DFT results

Task: estimate the PBEsol ΔSCF on r2SCAN geometries result for an In–H defect pair (In_Cd–H_i) in sphalerite-type cadmium telluride (charge 0, atom: Te with 1 In at 2.83 Å and 3 Cd at 2.86 to 2.87 Å, 2.8 Å from the defect) (remark: such values missed their lab check, which had only other elements).
Answer: Te 3d core-level shift (CLS) referenced to the ideal bulk crystal 0.06 eV